Calculated properties

According to r2SCAN molecular dynamics, the recoil ejection of SiF2 from the surface of OH-terminated a-SiO$_2$, reconstructed, then dosed with HF at 2.8 nm⁻² (kick along the outward normal to the group SiF2 as a whole, which has 2 Si-O bonds to the surface and whose Si lies 3.09 Å below the highest atom, 1.45 nm² cell at 0 K, one trajectory after a recoil of 20.83 eV) (remark: a learned potential made the glass) has a PE gain (t = 6.9 fs) of 1.71 eV, a PE gain (t = 13.7 fs) of 4.32 eV, a PE gain (t = 22.53 fs) of 6.78 eV, a PE gain (t = 32.47 fs) of 8.50 eV, a PE gain (t = 45.17 fs) of 9.85 eV and a PE gain (t = 63.17 fs) of 11.34 eV. According to r2SCAN molecular dynamics, the recoil ejection of H from the surface of H-passivated Si(100)-2×1 (one H on every dimer atom) after an uptake of 5.1 HF/nm² (kick along the outward normal to the H atom, which has 1 H-Si bond to the surface and is outermost, 1.18 nm² cell at 0 K, one trajectory after a recoil of 4.345 eV) has a PE gain (t = 1.93 fs) of 0.89 eV, a PE gain (t = 4.25 fs) of 2.27 eV, a PE gain (t = 7.39 fs) of 3.19 eV, a PE gain (t = 12.28 fs) of 3.62 eV and a PE gain (t = 18.38 fs) of 3.81 eV. At the r2SCAN molecular dynamics level, the recoil ejection of Hf from the surface of Br-modified a-HfO$_2$ (O → 2 Br, 0.8 per nm²), initially bare (kick along the outward normal to the Hf atom, which has 5 Hf-O and 1 Hf-Br bonds to the surface and lies 1.65 Å below the highest atom, 1.19 nm² cell at 0 K, one trajectory after a recoil of 19.2 eV) (remark: a learned potential made the glass) shows a PE gain (t = 109.49 fs) of 11.68 eV, a PE gain (t = 145.04 fs) of 13.01 eV, a PE gain (t = 184.38 fs) of 14.28 eV, a PE gain (t = 212.8 fs) of 13.44 eV, a PE gain (t = 244.82 fs) of 14.58 eV and a PE gain (t = 286.74 fs) of 14.98 eV. At the r2SCAN molecular dynamics level, the recoil ejection of Cu from the surface of O-modified Cu(111) (1.5 O nm⁻² added to the bare surface) (kick along the outward normal to the Cu atom, which has 9 Cu-Cu and 1 Cu-O bonds to the surface and lies 1.09 Å below the highest atom, 0.66 nm² cell at 0 K, one trajectory after a recoil of 6.243 eV) shows a PE gain (t = 114.45 fs) of 4.82 eV and a PE gain (t = 156.45 fs) of 5.25 eV. According to r2SCAN molecular dynamics, the recoil ejection of N from the surface of (10$\bar{1}$0) face of β-Si$_3$N$_4$ with 4.5 × 10¹⁴ NH$_2$/cm² and 4.5 × 10¹⁴ NH/cm² (kick along the outward normal to the N atom, which has 3 N-Si bonds to the surface and lies 2.70 Å below the highest atom, 1.32 nm² cell at 0 K, one trajectory after a recoil of 17.59 eV) has a PE gain (t = 3.53 fs) of 1.99 eV, a PE gain (t = 7.42 fs) of 5.86 eV, a PE gain (t = 11.32 fs) of 9.64 eV, a PE gain (t = 17.73 fs) of 11.46 eV, a PE gain (t = 26.86 fs) of 12.03 eV and a PE gain (t = 37.25 fs) of 12.85 eV. At the r2SCAN molecular dynamics level, the recoil ejection of TiO2 from the surface of initially clean TiN(100) with 5.6 O atoms added per nm² (kick along the outward normal to the group TiO2 as a whole with ligands that it shared with its neighbours, which has 2 Ti-N and 2 O-Ti bonds to the surface and whose Ti lies 1.04 Å below the highest atom, 0.71 nm² cell at 0 K, one trajectory after a recoil of 16.89 eV) shows a PE gain (t = 8.41 fs) of 2.31 eV, a PE gain (t = 17.26 fs) of 5.25 eV, a PE gain (t = 28.59 fs) of 8.05 eV, a PE gain (t = 40.54 fs) of 9.87 eV, a PE gain (t = 56.41 fs) of 11.74 eV and a PE gain (t = 73.26 fs) of 12.69 eV.